According to PBEsol, CuBS2 in C222 has an average volume per atom of 14 Å³/atom.

According to r2SCAN, Na2PtAs in Cmcm has an average volume per atom of 21 Å³/atom.

According to r2SCAN, Zr10Co10Ga10H9 in P-4 has an average volume per atom of 13 Å³/atom.

According to r2SCAN, Bi2FeCrO6 in R3, rhombohedral has an average volume per atom of 12 Å³/atom.